Computed values

Task: estimate the G₀W₀@r2SCAN, with spin-orbit coupling where it matters, at 300 K result for monoclinic TaOI2Br (C2/m, #12) (start: r²SCAN, carriers: electrons).
Answer: G0W0 electron density-of-states effective mass 6.53 m_e